crystal  symmetry  case  method  energy relative to the unstrained cell [meV/atom]  mean in-plane stress, positive in tension [GPa]
iron nickel boride (FeNiB₂)  Pmn2₁  -1% isotropic strain within the (001) plane  GGA-PBEsol  2.508  -5.367